| compound | space group | system | functional | remark | result | measured |
|---|---|---|---|---|---|---|
| tantalum disilicide (TaSi2) | Pnma | - | DFT-PBEsol | - | calculated energy gap 0.00 eV | TaSi2 (P6222): band gap = 0 eV (a metal, no gap) |
| Pb1 Se1 Te1 Zn1 | - | nanosheet, bilayer, one layer rotated by 180°, Se at the hollow site | HSE06+D3 | doubtful | electron affinity (EA) 4.25 eV | - |
| Ga2 La2 N2 Pd1 Pt1 | P21/m | SL with (m, n) = (2, 2) | PET-OMat-S (machine-learned potential) | - | shear modulus (VRH average) 47.33 GPa; E_VRH 124.5 GPa; polycrystalline Poisson's ratio ν (Hill average) 0.316; aggregate compressional wave velocity VP 4.509 km s⁻¹; polycrystalline transverse sound velocity 2.339 km s⁻¹; elastic Debye temperature θD 297.8 K | - |
| Al2 Fe6 N1 | P4/mmm | - | HLE17 | - | magnetic moment per atom 1.50 Bohr magnetons per atom | - |
| Lu2 Nb1 O8 Ta1 | P-1 | SL with (m, n) = (2, 2) | DFT-r2SCAN | - | E_form -3.48 eV/atom | - |
| Ca2 In1 Pd2 | Immm | - | DFT-r2SCAN | - | mass per unit volume 5.870 g/cm3; average nearest-neighbour interatomic distance 2.859 Å; a 4.470 Å; b lattice parameter 5.862 Å; lattice constant c 8.806 Å; average distance d_avg from Pd to the 3 nearest atoms 2.733 Å | - |
| Ga4 Ho1 Y1 | F-43m | SL with (m, n) = (1, 1) | DFT-PBEsol | - | magnetic moment per atom 0.63 Bohr magnetons per atom | - |
| Mg2 O6 Ti1 Zr1 | R3 | SL with (m, n) = (1, 1) | SevenNet-l3i5 (machine-learned potential) | - | E_form -2.98 eV/atom | - |
| Au1 Sr2 | Fm-3m | - | MS-B86bl | - | near-Fermi-level density of states (DOS, window half-width ≈ 0.4 eV) 0.965 states/eV per atom | - |
| InGaSSe2 | - | sheet | r²SCAN+D3(BJ) | doubtful | ionization energy 4.92 eV | - |
| ScTiGa | P4/nmm | - | DFT-r2SCAN | - | magnetic moment per atom 0.29 Bohr magnetons per atom | - |
| Mo2 Re2 Ta1 Ti1 | Imm2 | SL with (m, n) = (1, 1) | PET-OMAD-S (machine-learned potential) | - | elastic Debye temperature θD 290.1 K | - |
| N1 Sn1 Ti3 | Cmcm | - | DFT-r2SCAN | - | mass per unit volume 6.138 g/cm3; average nearest-neighbour interatomic distance 2.228 Å; a 3.123 Å; b lattice parameter 11.37 Å; lattice constant c 8.422 Å; average distance d_avg from Sn to the 8 nearest atoms 2.862 Å | - |
| ordered Mo0.5W0.5Fe3 | C2/m | SL with (m, n) = (2, 2) | PET-OMat-S (machine-learned potential) | - | shear modulus (VRH average) 71.31 GPa; E_VRH 189.4 GPa; polycrystalline Poisson's ratio ν (Hill average) 0.328; aggregate compressional wave velocity VP 5.212 km s⁻¹; polycrystalline transverse sound velocity 2.635 km s⁻¹; elastic Debye temperature θD 379.7 K | - |
| ZrTiTe2 | P-6m2 | 3 + 3 superlattice | DFT-r2SCAN | - | E_form -0.88 eV/atom | - |
| Ca2 Co3 Ni1 Sr2 | Pmm2 | SL with (m, n) = (1, 1) | DFT-PBEsol | - | magnetic moment per atom 0.31 Bohr magnetons per atom | - |